First-principles data

crystal	space group	system	method	remark	result
Ca4In2N	I4_1/amd, no. 141	p-type carriers	HSE06 + SOC	-	S (900 K, doping 1e+18 cm⁻³) 22 uV/K; S (900 K, doping 1e+19 cm⁻³) 22 uV/K; S (900 K, doping 1e+20 cm⁻³) 21 uV/K; S (900 K, doping 1e+21 cm⁻³) 19 uV/K
N7P3Sr3	P2/c, no. 13	electrons in the conduction band	r2SCAN + SOC	-	S (900 K, doping 1e+18 cm⁻³) -764 uV/K; S (900 K, doping 1e+19 cm⁻³) -565 uV/K; S (900 K, doping 1e+20 cm⁻³) -367 uV/K; S (900 K, doping 1e+21 cm⁻³) -170 uV/K
BaF8MgZn2	P-1, no. 2	electrons in the conduction band	HSE06 + SOC	-	S (900 K, doping 1e+18 cm⁻³) -559 uV/K; S (900 K, doping 1e+19 cm⁻³) -362 uV/K; S (900 K, doping 1e+20 cm⁻³) -176 uV/K
S2Sb2Se	Pnma, no. 62	p-type carriers	HSE06 + SOC	-	S (900 K, doping 1e+18 cm⁻³) 225 uV/K; S (900 K, doping 1e+19 cm⁻³) 367 uV/K; S (900 K, doping 1e+20 cm⁻³) 208 uV/K; S (900 K, doping 1e+21 cm⁻³) 100 uV/K
Mg3Se2S	Cc	holes	r2SCAN + SOC	-	S (900 K, doping 1e+18 cm⁻³) 779 uV/K; S (900 K, doping 1e+19 cm⁻³) 581 uV/K; S (900 K, doping 1e+20 cm⁻³) 383 uV/K; S (900 K, doping 1e+21 cm⁻³) 191 uV/K
Bi2CaO6	P4_2/mnm, no. 136	p-type carriers	HSE06 + SOC	-	S (900 K, doping 1e+18 cm⁻³) 354 uV/K; S (900 K, doping 1e+19 cm⁻³) 543 uV/K; S (900 K, doping 1e+20 cm⁻³) 352 uV/K; S (900 K, doping 1e+21 cm⁻³) 167 uV/K
α-NaFeO2-type potassium bismuth disulfide	-	p-type carriers	HSE06 + SOC	-	S (900 K, doping 1e+18 cm⁻³) 852 uV/K; S (900 K, doping 1e+19 cm⁻³) 658 uV/K; S (900 K, doping 1e+20 cm⁻³) 460 uV/K; S (900 K, doping 1e+21 cm⁻³) 259 uV/K
tetragonal palladium monoxide	-	electrons in the conduction band	r2SCAN + SOC	The undoped crystal's own electrons and holes change the coefficient by 10 μV/K or more up to 10²¹ per cm³ at 300 K, up to 10²¹ at 600 K and up to 10²¹ at 900 K, and the second set's often at heavier doping and lower temperature too. Those values, of which some even have their sign reversed, hang on the overlap, and on giving electrons and holes the same relaxation time. r2SCAN can close a real gap	S (900 K, doping 1e+18 cm⁻³) 26 uV/K; S (900 K, doping 1e+19 cm⁻³) 26 uV/K; S (900 K, doping 1e+20 cm⁻³) 22 uV/K; S (900 K, doping 1e+21 cm⁻³) -13 uV/K
antimony telluride iodide (SbTeI)	C2/m, no. 12	p-type carriers	HSE06 + SOC	-	S (900 K, doping 1e+18 cm⁻³) 592 uV/K; S (900 K, doping 1e+19 cm⁻³) 502 uV/K; S (900 K, doping 1e+20 cm⁻³) 309 uV/K; S (900 K, doping 1e+21 cm⁻³) 144 uV/K
Ga2Te3	Imm2	holes	HSE06 + SOC	-	S (900 K, doping 1e+18 cm⁻³) 368 uV/K; S (900 K, doping 1e+19 cm⁻³) 434 uV/K; S (900 K, doping 1e+20 cm⁻³) 242 uV/K; S (900 K, doping 1e+21 cm⁻³) 69 uV/K
4H-zinc(II) sulfide	-	electrons in the conduction band	HSE06 + SOC	-	S (900 K, doping 1e+20 cm⁻³) -91 uV/K
hafnium(IV) sulfide (HfS2)	P6_3/mmc, no. 194	electrons in the conduction band	r2SCAN + SOC	-	S (900 K, doping 1e+18 cm⁻³) -694 uV/K; S (900 K, doping 1e+19 cm⁻³) -502 uV/K; S (900 K, doping 1e+20 cm⁻³) -307 uV/K; S (900 K, doping 1e+21 cm⁻³) -136 uV/K
scandium orthovanadate (ScVO4)	Cmcm, no. 63	electrons in the conduction band	HSE06 + SOC	-	S (900 K, doping 1e+18 cm⁻³) -691 uV/K; S (900 K, doping 1e+19 cm⁻³) -493 uV/K; S (900 K, doping 1e+20 cm⁻³) -300 uV/K; S (900 K, doping 1e+21 cm⁻³) -138 uV/K
ordered Ga0.75Al0.25Sb	P-43m, no. 215	electrons in the conduction band	HSE06 + SOC	-	S (900 K, doping 1e+18 cm⁻³) -520 uV/K; S (900 K, doping 1e+19 cm⁻³) -355 uV/K; S (900 K, doping 1e+20 cm⁻³) -186 uV/K; S (900 K, doping 1e+21 cm⁻³) -94 uV/K
beta-calcium tetraborate	-	electrons in the conduction band	r2SCAN + SOC	-	S (900 K, doping 1e+18 cm⁻³) -747 uV/K; S (900 K, doping 1e+19 cm⁻³) -549 uV/K; S (900 K, doping 1e+20 cm⁻³) -352 uV/K; S (900 K, doping 1e+21 cm⁻³) -167 uV/K
BiInO4	P2/c	electrons	HSE06 + SOC	-	S (900 K, doping 1e+18 cm⁻³) -410 uV/K; S (900 K, doping 1e+19 cm⁻³) -221 uV/K; S (900 K, doping 1e+20 cm⁻³) -77 uV/K
Ag2BeS4Sn	I-4, no. 82	p-type carriers	HSE06 + SOC	-	S (900 K, doping 1e+18 cm⁻³) 797 uV/K; S (900 K, doping 1e+19 cm⁻³) 598 uV/K; S (900 K, doping 1e+20 cm⁻³) 400 uV/K; S (900 K, doping 1e+21 cm⁻³) 204 uV/K
BiF8Sb	P2_1/m, no. 11	electrons in the conduction band	HSE06 + SOC	-	S (900 K, doping 1e+18 cm⁻³) -640 uV/K; S (900 K, doping 1e+19 cm⁻³) -442 uV/K; S (900 K, doping 1e+20 cm⁻³) -250 uV/K; S (900 K, doping 1e+21 cm⁻³) -92 uV/K
lutetium oxysulphide (Lu2O2S)	P-3m1, no. 164	electrons in the conduction band	HSE06 + SOC	-	S (900 K, doping 1e+18 cm⁻³) -645 uV/K; S (900 K, doping 1e+19 cm⁻³) -448 uV/K; S (900 K, doping 1e+20 cm⁻³) -262 uV/K; S (900 K, doping 1e+21 cm⁻³) -115 uV/K
AsP3	Cm, no. 8	p-type carriers	HSE06 + SOC	-	S (900 K, doping 1e+18 cm⁻³) -110 uV/K; S (900 K, doping 1e+19 cm⁻³) 221 uV/K; S (900 K, doping 1e+20 cm⁻³) 232 uV/K; S (900 K, doping 1e+21 cm⁻³) 70 uV/K
zinc-blende mercury(II) sulfide	-	electrons in the conduction band	r2SCAN + SOC	The undoped crystal's own electrons and holes change the coefficient by 10 μV/K or more up to 10¹⁸ per cm³ at 300 K, up to 10¹⁹ at 600 K and up to 10¹⁹ at 900 K, and the second set's often at heavier doping and lower temperature too. Those values hang on the gap, and on giving electrons and holes the same relaxation time. r2SCAN usually makes a gap too narrow. HSE06 gives these bands a gap of 0.37 eV	S (900 K, doping 1e+18 cm⁻³) -40 uV/K; S (900 K, doping 1e+19 cm⁻³) -63 uV/K
rhombohedral NaAsF6	R-3	holes	HSE06 + SOC	The holes are so heavy that they may hop rather than move in bands, which the calculation assumes	S (900 K, doping 1e+18 cm⁻³) 988 uV/K; S (900 K, doping 1e+19 cm⁻³) 791 uV/K; S (900 K, doping 1e+20 cm⁻³) 593 uV/K; S (900 K, doping 1e+21 cm⁻³) 394 uV/K
indium oxide chloride (InOCl)	Pmmn, no. 59	p-type carriers	r2SCAN + SOC	-	S (900 K, doping 1e+18 cm⁻³) 825 uV/K; S (900 K, doping 1e+19 cm⁻³) 627 uV/K; S (900 K, doping 1e+20 cm⁻³) 428 uV/K; S (900 K, doping 1e+21 cm⁻³) 229 uV/K
AlAsSZn	R3m, no. 160	electrons in the conduction band	r2SCAN + SOC	-	S (900 K, doping 1e+18 cm⁻³) -443 uV/K; S (900 K, doping 1e+19 cm⁻³) -252 uV/K; S (900 K, doping 1e+20 cm⁻³) -116 uV/K
PbFCl-type FNdS	-	p-type carriers	HSE06 hybrid DFT	-	S (900 K, doping 1e+18 cm⁻³) 714 uV/K; S (900 K, doping 1e+19 cm⁻³) 516 uV/K; S (900 K, doping 1e+20 cm⁻³) 320 uV/K; S (900 K, doping 1e+21 cm⁻³) 148 uV/K
ordered Ba0.5Sr1.5Sn	Pmc2_1, no. 26	electrons in the conduction band	r2SCAN + SOC	The undoped crystal's own electrons and holes change the coefficient by 10 μV/K or more up to 10¹⁸ per cm³ at 600 K and up to 10¹⁹ at 900 K, and the second set's often at heavier doping and lower temperature too. Those values hang on the gap, and on giving electrons and holes the same relaxation time. r2SCAN usually makes a gap too narrow. HSE06 gives these bands a gap of 0.55 eV	S (900 K, doping 1e+18 cm⁻³) -211 uV/K; S (900 K, doping 1e+19 cm⁻³) -270 uV/K; S (900 K, doping 1e+20 cm⁻³) -178 uV/K; S (900 K, doping 1e+21 cm⁻³) -88 uV/K
Bi2TeO6	Cmce	holes	r2SCAN + SOC	-	S (900 K, doping 1e+18 cm⁻³) 809 uV/K; S (900 K, doping 1e+19 cm⁻³) 611 uV/K; S (900 K, doping 1e+20 cm⁻³) 412 uV/K; S (900 K, doping 1e+21 cm⁻³) 216 uV/K
Ag2BaS3SnTe	P1, no. 1	electrons in the conduction band	r2SCAN + SOC	The undoped crystal's own electrons and holes change the coefficient by 10 μV/K or more up to 10¹⁸ per cm³ at 900 K, and the second set's often at heavier doping and lower temperature too. Those values hang on the gap, and on giving electrons and holes the same relaxation time. r2SCAN usually makes a gap too narrow. HSE06 gives these bands a gap of 1.31 eV	S (900 K, doping 1e+18 cm⁻³) -455 uV/K; S (900 K, doping 1e+19 cm⁻³) -437 uV/K; S (900 K, doping 1e+20 cm⁻³) -259 uV/K; S (900 K, doping 1e+21 cm⁻³) -113 uV/K
Ag2Se2SnTe	Cmc2_1, no. 36	electrons in the conduction band	r2SCAN + SOC	The undoped crystal's own electrons and holes change the coefficient by 10 μV/K or more up to 10¹⁸ per cm³ at 600 K and up to 10¹⁹ at 900 K, and the second set's often at heavier doping and lower temperature too. Those values hang on the gap, and on giving electrons and holes the same relaxation time. r2SCAN usually makes a gap too narrow. HSE06 gives these bands a gap of 0.63 eV	S (900 K, doping 1e+18 cm⁻³) -115 uV/K; S (900 K, doping 1e+19 cm⁻³) -131 uV/K; S (900 K, doping 1e+20 cm⁻³) -92 uV/K
NiAs-type MgTe	P63/mmc	electrons	HSE06 + SOC	-	S (900 K, doping 1e+18 cm⁻³) -533 uV/K; S (900 K, doping 1e+19 cm⁻³) -336 uV/K; S (900 K, doping 1e+20 cm⁻³) -154 uV/K
F2O6P2Pt	P-3, no. 147	p-type carriers	r2SCAN + SOC	The holes are so heavy that they may hop rather than move in bands, which the calculation assumes	S (900 K, doping 1e+18 cm⁻³) 882 uV/K; S (900 K, doping 1e+19 cm⁻³) 684 uV/K; S (900 K, doping 1e+20 cm⁻³) 485 uV/K; S (900 K, doping 1e+21 cm⁻³) 284 uV/K
Cu2MoSe4	I-42m, no. 121	electrons in the conduction band	r2SCAN + SOC	The undoped crystal's own electrons and holes change the coefficient by 10 μV/K or more up to 10¹⁹ per cm³ at 900 K, and the second set's often at heavier doping and lower temperature too. Those values hang on the gap, and on giving electrons and holes the same relaxation time. r2SCAN usually makes a gap too narrow. HSE06 gives these bands a gap of 1.51 eV	S (900 K, doping 1e+18 cm⁻³) -48 uV/K; S (900 K, doping 1e+19 cm⁻³) -559 uV/K; S (900 K, doping 1e+20 cm⁻³) -393 uV/K; S (900 K, doping 1e+21 cm⁻³) -202 uV/K